Simulation summary

## YRu₂RhSi₂ in Cmmm, applied [100]–[001] shear of +1.12%
DFT (PBEsol) results
electronic DOS in a window of about ±0.2 eV centered on the Fermi energy: 0.661 states/eV per atom
energy relative to the unstrained structure: 0.717 meV/atom
shear component of the stress tensor: 1.317 GPa